Calculated properties

Formula & Symmetry & Case & Functional & Remark & Result \\
\hline
Cd1 Hg1 Se1 Te1 & No. 156 & - & PBE & - & cell volume per atom 33 A^3/atom \\
Pb2ScTaO6 & P4/mmm & - & PW91 & doubtful & m$_e$* 0.45 m0 \\
Co1 Lu1 Rh1 & No. 74 & (001) biaxial strain, ε = +3% & PBEsol & - & density of states N(E) averaged over approximately E$_F$ ± 0.2 eV 1.193 states/eV per atom; electron spin polarization in an energy window around E$_F$ -30.49 %; maximum local spin moment 1.206 Bohr magnetons; energy difference ΔE with respect to the unstrained lattice 16.21 meV/atom; avg. in-plane stress (+ = tension) 4.790 GPa \\
RuNiAl2 & P4/mmm & +0.8% uniaxial strain along [001] & PW91 & - & density of states N(E) averaged over approximately E$_F$ ± 0.2 eV 0.368 states/eV per atom; Fermi-surface average of v$_F$ 5.167 10⁵ m/s; energy difference ΔE with respect to the unstrained lattice 0.664 meV/atom; longitudinal stress in uniaxial tension (+) or compression (−) 1.997 GPa \\
Cd1 Mg2 Se6 Zn3 & No. 156 & (11$\bar{2}$0) biaxial strain, ε = -1% & WC & - & m$_e$* 0.12 m0 \\
Ge1 Hf2 Sn1 & No. 156 & - & PBE & - & calculated band gap 0.0 eV \\
Ag2 Cl5 Cs3 & No. 123 & - & PET-MAD-S 1.6 (machine-learned potential) & - & cell volume per atom 28 A^3/atom \\
Ge5 N8 Si1 & No. 6 & uniaxial strain ε = +0.75% along [001] & r²SCAN & - & cell volume per atom 12 A^3/atom \\